Simulation summary

Calculations on the reaction SiHCl3(g) → SiCl3* + H* (dissociative adsorption) at the two atoms of one dimer (bare Si and bare Si) on otherwise saturated Cl/Si(001)-(2×1) surface (2.36 nm² cell) with RPBE//r2SCAN+rVV10 (remark: not checked against measurements) yield an energy of adsorption of the unreacted species (exothermic taken as negative) of 0.24 eV and a product energy relative to the isolated reactants of -0.93 eV.